With RPBE, we obtain for off-center F on Al's site in Ni2Al3 (P-3m1) (the 1a Al site) (remark: not checked against measurements; a lower pair with a displaced host atom isn't counted; only metastable, as the same atoms are lower as a pair) a formation energy relative to the most stable F site in the extreme Ni-rich limit, where a native defect has zero formation energy of 2.57 eV.